At the LAK on r2SCAN geometries level, an O atom (bonded to 1 In and 2 Ga at 1.82 to 2.29 Å) in InGaZnO4 in a low-density amorphous state at 5.24 g/cm³ (sample 3, generated by quenching, no defect introduced) (remark: such values missed their lab check; a learned potential made the glass) shows a nuclear quadrupole coupling constant C_Q of ¹⁷O of 4.28 MHz.